Task: estimate the HSE06 with spin-orbit coupling where it matters, averaged at 300 K, over all directions result for SrZn2As2 (P-3m1, no. 164).
Answer: average hole effective mass (HSE06) 0.32 m_e

Task: estimate the HSE06 with spin-orbit coupling where it matters, averaged at 300 K, over all directions result for Ca2P2Se6 (P21/c, no. 14).
Answer: average hole effective mass (HSE06) 1.75 m_e

Task: estimate the HSE06 with spin-orbit coupling where it matters, averaged at 300 K, over all directions result for CuMg2AlSe4 (I-42m, no. 121).
Answer: average hole effective mass (HSE06) 1.77 m_e

Q: What does HSE06 with spin-orbit coupling where it matters, averaged at 300 K, over all directions give for AgAsS2 (R-3)?
A: The average hole effective mass (HSE06) is 1.93 m_e.

Q: What does HSE06 with spin-orbit coupling where it matters, averaged at 300 K, over all directions give for CdGaSbSe (R3m, no. 160) (carriers: holes)?
A: The average hole effective mass (HSE06) is 0.17 m_e.

Task: estimate the HSE06 with spin-orbit coupling where it matters, averaged at 300 K, over all directions result for Ba2Fe2OS2F2 (I4/mmm, no. 139) (carriers: holes) (remark: without spin-orbit coupling).
Answer: average hole effective mass (HSE06) 7.98 m_e

Q: What does HSE06 with spin-orbit coupling where it matters, averaged at 300 K, over all directions give for Cd4BeS5 (I-4, no. 82)?
A: The average hole effective mass (HSE06) is 1.05 m_e.

Q: What does HSE06 with spin-orbit coupling where it matters, averaged at 300 K, over all directions give for germanium ditelluride (GeTe2) (I-42d, no. 122)?
A: The average hole effective mass (HSE06) is 0.42 m_e.